{"compound": "single Nb atom on free-standing monolayer 1H-MoSe2 with one Se of the top layer substituted by O", "method": "HSE06+rVV10 on r2SCAN+rVV10 geometries", "remark": "not checked against measurements; the highest hop lies on one face, not in the crossing; assumes that the spin changes freely; at its deepest site the atom has taken the place of one Mo, which it pushed off; a lower state that displaces an atom of the sheet isn't counted", "through-plane migration barrier across the sheet from the deepest site [eV]": 2.19}
{"compound": "one V atom on free-standing monolayer 1H-MoSe2 with a vacancy of one Mo and all its six Se neighbours", "method": "RPBE on r2SCAN+rVV10 geometries", "remark": "not checked against measurements; the top is a crossing of two electronic states; the empty opening is metastable; leaving the opening costs more", "through-plane migration barrier across the sheet from the deepest site [eV]": 0.79}